{"formula": "Y3Pd5", "sg": "Cmcm, #63", "xc": "DFT (r2SCAN)", "rigidity modulus [GPa]": 25.8, "E [GPa]": 71.7, "Poisson coefficient": 0.39, "D_calc [g/cc]": 8.44, "incompressibility K [GPa]": 107, "universal elastic anisotropy index": 0.97}